Crystal, Case, Method, Remark, Result
2H-NbTe2, "2D slab, 2 layers", HSE06+D3(BJ), -, work function 5.27 eV
cotunnite-type MnF2, "neutral interstitial Li atom, 24-atom cell", rMS-RPBEl, not the ground state, net spin moment of the cell 39.09 μB; largest spin moment on one atom 4.654 μB